1. CaCo2Si2 [I4/mmm]: DFT-PBEsol smallest principal value of the phonon-limited resistivity tensor at 300 K 8.66 μΩ cm, electrical resistivity anisotropy ratio (max/min) 1.63, resistivity due to phonon scattering at 77 K, calculated with Ziman's formula 1.11 μΩ cm, phonon-limited temperature coefficient of resistivity α (300 K) 0.404 % per K, electron mean free time in the Drude model at 300 K 25.1 fs, PBEsol plasma energy 4.09 eV
2. NdGeSi [Imma]: DFT-r2SCAN smallest principal value of the phonon-limited resistivity tensor at 300 K 17.54 μΩ cm
3. Y-Rh-Ag compound Y₂RhAg [P4/mmm]: DFT-r2SCAN smallest principal value of the phonon-limited resistivity tensor at 300 K 12.27 μΩ cm
4. Pt-In compound Pt₂In₃ [P-3m1]: DFT-PBEsol smallest principal value of the phonon-limited resistivity tensor at 300 K 8.38 μΩ cm, electrical resistivity anisotropy ratio (max/min) 1.84, resistivity due to phonon scattering at 77 K, calculated with Ziman's formula 2.07 μΩ cm, phonon-limited temperature coefficient of resistivity α (300 K) 0.344 % per K, electron mean free time in the Drude model at 300 K 17.9 fs, PBEsol plasma energy 5.25 eV